{"formula": "MgCdZnS3", "sg": "No. 156", "xc": "PBEsol", "ΔEf [eV/atom]": -0.9}
{"formula": "Ga3AlPAs3", "sg": "No. 38", "case": "+1.6% uniaxial strain along [010], other dimensions held", "xc": "LDA", "conduction-band effective mass [m0]": 0.06}